Computed values

formula	symmetry	case	functional	remark	result
cubic germanium (Ge)	No. 227	P substituting for Ge at the 90° Shockley partial, Burgers vector 1/6⟨112⟩, line along ⟨110⟩, glide plane (111), core structure: glide set, with the single-period reconstruction, one defect per 16.1 Å of line	HSE06 on r2SCAN geometries	the same calculation in r2SCAN missed its lab check in Si; an electronic state is unsure	binding energy to the dislocation (positive if they attract, Fermi level at mid-gap, charge -1 at the core and +1 in the bulk) 0.44 eV; binding energy to the dislocation (positive if they attract, charge +1) 0.40 eV
hexagonal tungsten carbide (WC)	No. 187	vacancy-assisted Re migration, W-site substitutional–vacancy pair, vacancy also on the W site	RPBE on r2SCAN geometries	not checked against measurements	solute-vacancy binding energy (positive if they attract) 0.12 eV